Within hybrid DFT (HSE06), NaLiBe$_{2}$P$_{2}$ (11$\bar{2}$0) [P$\bar{3}$m1] (film thickness 3.6 Å) is found to have an ionisation energy of 4.6 eV. A neutral strontium-on-magnesium antisite defect in Sr$_{2}$MgIn$_{7}$ [P$\bar{4}$m2] (40-atom supercell, referenced to the pure elements) was studied in MS-PBEl (remark: doubtful: it includes the strain energy of another functional's geometry), where its defect formation energy equals 0.6 eV. layered perovskite K$_{2}$NiF$_{4}$ (001) (film thickness 19.4 Å) was studied in sX-LDA (remark: not the ground state), where its net spin moment equals 0.3 μB/atom. A neutral aluminum-on-copper antisite defect in Ru$_{2}$CuAl$_{3}$ [P4/mmm] (simulation box of 24 atoms) was studied in HSEsol, where its N(E) within ~0.4 eV of E$_{F}$ equals 0.220 states/eV per atom. Within DFT (r2SCAN), Sc$_{4}$Ni$_{2}$ZnGa (10$\bar{1}$0) [R$\bar{3}$m] (film thickness 3.9 Å) is found to have a surface formation energy of 1.5 J m⁻². Within DFT-PBEsol, the neutral arsenic self-interstitial in Na$_{2}$AgAsS$_{4}$ [I$\bar{4}$] (32-atom supercell, referenced to the pure elements) is found to have a defect formation energy of 1.1 eV. Within DFT (r2SCAN), IrSbTe (001) [P2$_{1}$3] (film thickness 6.4 Å) is found to have a surface formation energy of 1.0 J m⁻². Within hybrid DFT (HSE06), Zr$_{3}$GaN (110) [Cmcm] (film thickness 12.9 Å) (remark: doubtful: it includes the strain energy of another functional's geometry) is found to have a surface formation energy of 2.2 J m⁻². The (100) surface of WMnNi2 [I4/mmm] (7.1 Å film) was studied in DFT-PBEsol, where its electron work function equals 4.5 eV. SrMg$_{2}$Rh$_{2}$ [P4/mbm] was studied in hybrid DFT (HSE06) (remark: doubtful: it includes the strain energy of another functional's geometry), where its ΔH$_{f}$ equals -0.4 eV per atom. Rb$_{2}$AgAuH$_{6}$ (100) [I4/mmm] (film thickness 8.7 Å) was studied in DFT (r2SCAN), where its surface formation energy equals 0.2 J m⁻². A neutral phosphorus-on-indium antisite defect (site 2 of 4) in In$_{4}$Al$_{3}$P$_{6}$As [R3m] (42-atom supercell, referenced to the pure elements) was studied in mBEEF (remark: doubtful: it includes the strain energy of another functional's geometry), where its defect formation energy equals 2.8 eV. RbSnCl$_{3}$ (010) [Amm2] (film thickness 11.4 Å) was studied in rev-vdW-DF2 (remark: doubtful: the cells may differ in a second way, such as a distortion that only some of them made, so their differences needn't come from the stated change), where its calculated direct gap E$_{g}$,dir equals 2.466 eV. The (101) surface of PtCuGa4 [P4/mmm] (6.7 Å film) was studied in WC (remark: doubtful: it includes the strain energy of another functional's geometry), where its surface formation energy equals 1.0 J m⁻². The (100) surface of In4GaAs4Sb [Imm2] (8.6 Å film) was studied in AM05, where its ionisation energy equals 4.5 eV. Within DFT-PBEsol, substitutional hafnium on the plutonium site in PuSe [Fm$\bar{3}$m] (1 out of 16) (remark: doubtful) is found to have a substitution energy of 1.5 eV. Within PET-OMAD-S (machine-learned potential), TiNb$_{2}$Ru$_{3}$ [P$\bar{3}$m1] is found to have a V/N of 15 Å³ per atom. MoBr$_{4}$ [C2/m] was studied in optB86b-vdW, where its net spin moment equals 0.2 μB/atom. Substitutional yttrium on the silver site in stannite-type Ag$_{2}$ZnSnS$_{4}$ (1 out of 8) was studied in DFT-PBEsol, where its lattice constant a equals 5.564 Å, its lattice parameter c equals 11.87 Å, its average nearest-neighbor distance at the 4-coordinate dopant site equals 2.602 Å and its change in average atomic volume equals 3.211 %. Li$_{4}$SnO$_{4}$ [Cmcm] was studied in DFT-PBEsol, where its V/N equals 10 Å³ per atom. Pt$_{3}$Sn$_{2}$ (001) [Pnma] (film thickness 8.8 Å) was studied in DFT (r2SCAN), where its mean NN distance equals 2.681 Å, its film thickness t from the outermost nuclear positions equals 6.990 Å and its shortest interatomic distance equals 2.590 Å. Within DFT-PBEsol, the (100) surface of CaNiAsN [P4/nmm] (3.7 Å film) is found to have an ionisation energy of 3.3 eV. A neutral vacancy on the zinc sublattice in TaCu$_{3}$Zn$_{2}$ [P4/mmm] (24-atom supercell, referenced to the pure elements) was studied in vdW-DF-C09 (remark: doubtful: it includes the strain energy of another functional's geometry), where its defect formation energy equals 2.1 eV. Ta$_{3}$W$_{2}$Mo$_{3}$ (100) [Immm] (film thickness 6.4 Å) was studied in BLYP (remark: doubtful: it includes the strain energy of another functional's geometry), where its surface formation energy equals 3.0 J m⁻².